crystal, symmetry, system, theory, remark, result
Nb4TaTiN6, P3m1, "C dopant on a N site (site 1 of 6), x_C = 5.56%", r2SCAN, -, density of states N(E) averaged over approximately EF ± 0.4 eV 0.296 states/eV per atom
Mo, -, "Ta on a lattice site, x_Ta = 12.5%", PBE, "doubtful: differences from other cells or methods may come from unequal k-meshes, smearings or other settings", density of states N(E) averaged over approximately EF ± 0.4 eV 0.568 states/eV per atom
TaZrPb2O6, P4/mmm, -, r2SCAN, -, density of states N(E) averaged over approximately EF ± 0.4 eV 0.385 states/eV per atom
CuAu-type BiNa, -, "Ti dopant on a Na site, substituted fraction x = 1/16", PBE, -, density of states N(E) averaged over approximately EF ± 0.4 eV 0.404 states/eV per atom; spin polarisation near the Fermi level 15.83 %; total magnetic moment per cell 0.929 μ_B; max. atomic spin moment ms 0.941 μ_B
TiHf2CN2, P3m1, "Cl dopant on a C site, substituted fraction x = 1/4", LDA, -, density of states N(E) averaged over approximately EF ± 0.4 eV 0.337 states/eV per atom
Ti8N5, P-4m2, "neutral Ti vacancy defect (site 3 of 4), 26 atoms per supercell", PBEsol, -, density of states N(E) averaged over approximately EF ± 0.4 eV 0.569 states/eV per atom
PbCdNa2, F-43m, "Bi dopant on a Cd site, substituted fraction x = 1/8", r2SCAN, -, density of states N(E) averaged over approximately EF ± 0.4 eV 0.215 states/eV per atom
Li15Si4, I-43d, -, PBE, doubtful, density of states N(E) averaged over approximately EF ± 0.4 eV 0.243 states/eV per atom
CaSr3Si8, C222, -, PBEsol, doubtful, density of states N(E) averaged over approximately EF ± 0.4 eV 0.284 states/eV per atom
Pd2LaAs2, Fmmm, -, LDA, -, density of states N(E) averaged over approximately EF ± 0.4 eV 0.343 states/eV per atom
MoN, P63/mmc, "O dopant on a N site, x_O = 25%", LDA, -, density of states N(E) averaged over approximately EF ± 0.4 eV 0.595 states/eV per atom
InCuAu2, P4/mmm, at a (001) biaxial strain of +1%, PBE, -, density of states N(E) averaged over approximately EF ± 0.4 eV 0.300 states/eV per atom
CuAl, P4/mmm, -, LDA, -, density of states N(E) averaged over approximately EF ± 0.4 eV 0.303 states/eV per atom
hcp Mg, P63/mmc, "Ag on a lattice site, substituted fraction x = 1/36", LDA, -, density of states N(E) averaged over approximately EF ± 0.4 eV 0.386 states/eV per atom
TiZr2HfN4, P2/m, "S dopant on a N site (next to 2 Hf, 1 Ti and 3 Zr), x_S = 12.5%", optB86b-vdW, -, density of states N(E) averaged over approximately EF ± 0.4 eV 0.340 states/eV per atom
MoNbSe4, P-6m2, "neutral Mo-on-Se antisite (next to 3 Mo), 24 atoms per supercell", PBE, -, density of states N(E) averaged over approximately EF ± 0.4 eV 0.567 states/eV per atom